{"compound": "a-InGaZnO4 (low density, 5.24 g/cc)", "system": "O atom (bonded to 1 In and 2 Ga; 2.38 Å from the defect) at an O vacancy holding one H (charge +1; as H on metal; the missing O was bonded to 2 In, 1 Ga and 1 Zn; nearest metals Ga at 1.8 Å, Zn at 2.0 Å, In at 2.5 Å, In at 3.1 Å and In at 3.7 Å)", "method": "HSE06 on r2SCAN geometries", "remark": "such values missed their lab check; a learned potential made the glass", "C_Q (e²qQ/h) of ¹⁷O [MHz]": 4.50}